DFT results

## N-doped amorphous Ga-Zn-O (one N_O, Ga:Zn = 5:1), O site, first coordination shell in the undefected structure: 3 Ga at 1.84, 1.86, 2.01 Å
r2SCAN meta-GGA results
remark: a learned potential made the glass; not checked against measurements, and a related check on crystals missed; a single hole may be bound too weakly; one site in one model; may include the glass's own relaxation; includes a lasting rearrangement of the glass
U_eff: 0.99 eV

## free sheet of graphene, etch step O2(g) → 2 O (each on 2 C) (O2 breaking its O-O bond), surface unit cell of 1.30 nm²
RPBE//r²SCAN+rVV10 results
remark: not checked against measurements
adsorption energy of the unreacted molecule (negative = exothermic): 0.07 eV
E(product) − E(separated reactants): 2.29 eV

## hexagonal molybdenum ditelluride, Na in an interstitial position, μ_i = μ_i(pure element) for every species
rev-vdW-DF2 with HSE06 band edges results
remark: a lower state may be missing; not checked against measurements
formation energy with the Fermi level at midgap: 0.13 eV
stable charge state q at midgap E_F: 1 e

## 2H-molybdenum disulphide, O–Ti complex (O_{S}–Ti_{Mo}), 2H polytype, at the measured lattice, charge 0, atom: Mo with 1 O at 2.05 Å and 5 S at 2.39 to 2.41 Å, 2.0 Å from the defect
HSE06 ΔSCF on r²SCAN geometries results
remark: such values missed their lab check, which had only other elements
binding-energy shift of the Mo 3d photoemission peak from its position in the defect-free material: 0.01 eV

## transgranular (lattice) diffusion of Cu in fcc Rh
DFT (PBEsol) results
remark: the same calculation in r2SCAN missed its lab check
Cu_Rh–V_Rh pair migration barrier: 1.76 eV

## Si on C's site near the interface of nitrided SiO2 on the polar faces of 4H-SiC, 0.7 Å into the 4H-SiC from interface 1, the Si face, (0001), of 4H-SiC against nitrided SiO2, at a site bonded to 4 Si
TASK results
remark: one site in one model; shallow levels aren't counted; includes a wider rearrangement of the stack
stable charge state q at E_F = E_V (4H-SiC): 1 e
stable defect charge in the n-type limit (E_F = E_CBM) of 4H-SiC: 0.00 e

## clean iridium (111) surface, ordered monolayer of the carboxylic acid C5H10O2 (R-COOH → RCOO* + ½ H2, R = butyl), molecular coverage 4.49 nm⁻², 2 per periodic cell
rev-vdW-DF2 results
remark: not checked against measurements
work function of the bare surface: 5.79 eV

## a-HfO2/a-InGa3Zn2O8 stack, Ga atom (bonded to 4 O at 1.84 to 1.90 Å; 2.0 Å from the defect's centre; 1.8 Å into the amorphous InGa3Zn2O8 from the interface) at C on O's site with added H (charge +7; 2.9 Å into the amorphous InGa3Zn2O8 from the interface) in a stack
PBEsol ΔSCF on HSE06 geometries results
remark: atoms' shifts narrowly missed their lab check; one small model of the interface; includes a wider rearrangement of the stack; an unsure alignment; atoms move off their sites
ΔBE(Ga 2p) vs. the interior mean of defect-free amorphous InGa3Zn2O8: 1.30 eV
Ga 2p ΔBE (initial-state part, ref. mean BE inside a-InGa3Zn2O8 without the defect): 1.24 eV
final-state shift ΔE_FS(Ga 2p) vs. the mean line inside a-InGa3Zn2O8 without the defect: 0.06 eV

## near-interface Si dangling bond with three Si back-bonds at HfO2/Si(001), 0.7 Å into the Si from interface 2, the lower (001) face of Si against HfO2, total charge 0, reaction: Si-H + H′2 → Si-H′ + HH′
HISS results
remark: one path at one site in one model; the same calculation in HSE06 missed its lab check
forward activation energy: 1.81 eV
reverse barrier: 1.48 eV
energy of reaction (final minus initial state): 0.33 eV

## wurtzite zinc(II) oxide (#186), Cr-for-Zn substitution, global-minimum configuration found for each charge state
DD-r²SCAN results
remark: not checked against measurements
trap level E_t − E_v (2+/+): 1.60 eV
linear pressure coefficient of ε(+2/+1) − E_VBM: -21 meV/GPa
d(E_C − E_T)/dp, +2/+1 level: 36 meV/GPa

## hydroxyl-covered m-HfO2(-111) with terminal OH at 2.3/nm², bridging OH at 2.3/nm² and H2O at 2.3/nm², surface Hf atom (bonded to 6 O, and to O of the adsorbate; 1.9 Å below the adsorbate-free surface's top heavy atom) beside the adsorbed product of the step O-H* + Ti(OiPr)4 → O-Ti(OiPr)3* + iPrOH, surface coverage 0.76 nm⁻²
r²SCAN on r²SCAN+rVV10 geometries results
remark: the product may have lower forms
ground-state Bader charge of Hf: 2.65 e
final-state Bader charge of Hf, including the core-hole charge: 2.80 e

## a-InGaZnO (In:Ga:Zn = 1:2:1), O atom (neighbours Zn at 1.87 Å (which has 4 O), Ga at 1.90 Å (3 O), In at 2.04 Å (5 O); 3.27 Å from the defect) at an O vacancy (charge 0; the missing O was bonded to 2 Ga and 1 Zn; nearest metals Zn at 1.6 Å, Ga at 1.7 Å, Ga at 2.3 Å, Ga at 2.8 Å and Zn at 3.7 Å), 1 eV broadening, energies calibrated against the measured ZnO peak
r²SCAN with half a core hole results
remark: such values missed their lab check; a learned potential made the glass
O K-edge absorption threshold (taken at a cross-section of 0.25 Mb): 531.66 eV
center of mass of the O K-edge XAS spectrum between 528 and 548 eV: 538.91 eV
O K-edge XANES peak energy (peak 1 of 3): 534.1 eV
E_peak (O K-edge XAS, 2nd of 3 peaks): 537.7 eV
energy position of peak 3 of 3 in the O K-edge absorption spectrum: 544.5 eV

## zincblende Si0.5Ge0.5 (#216), Pt-for-Si substitution, an ordered alloy, charge +1, spin 1/2, about C3v symmetry, nucleus: Ge with 4 Si at 2.40 Å, 6.01 Å from the atom with the most spin, mean of 3 alike
DD-PBE0 on HSE06 geometries results
remark: sensitive to the k-mesh; the isotropic part lacks core polarization
⁷³Ge isotropic HF parameter a: -6.68 MHz
anisotropic ⁷³Ge hyperfine coupling constant b (A∥ = a + 2b): -1.71 MHz

## rhodium aluminide (#221), Ca-for-Al substitution
r2SCAN meta-GGA results
Ca Bader charge: 1.18 e
magnetic moment on the Ca atom: 0 μB
Ω_rel: 9.6 Å^3
shortest Ca-Rh interatomic distance: 2.69 Å
shortest Ca-Al interatomic distance: 3.00 Å

## fluorinated m-ZrO2(-111), F areal density 18.0 × 10¹⁴ cm⁻², reaction Zr(dmae)3* + F* → Zr vacancy + ZrF(dmae)3(g) (dmae = 2-dimethylaminoethoxide) at a top Zr atom (originally bonded to 6 F; already out on the surface, 6.4 Å from its lattice site), with surface reconstruction, 1.33 nm² surface cell
RPBE//r²SCAN+rVV10 results
remark: not checked against measurements; crowded by its periodic images; includes a rearrangement of the surface; the surface has many rebuilt forms, and lower ones may exist; the surface is metastable, as it has a lower form
energy required for desorption of the etch product: -0.11 eV

## (0001)-oriented α-Al2O3 with its surface hydroxylated to 15.3 bridging OH per nm², C atom (in a molecule with no bond to the surface; bonded to H, 2 C and Ru; one of 5 alike) of intact adsorbed (2,4-dimethylpentadienyl)(ethylcyclopentadienyl)ruthenium, surface coverage 0.73 nm⁻²
HSE06 ΔSCF on r²SCAN+rVV10 geometries results
remark: not checked against measurements
core-level C 1s binding-energy shift (relative to C bonded to H, 2 C and Ru in gaseous Ru(EtCp)(dmpd), a mean over 5 such atoms): -0.88 eV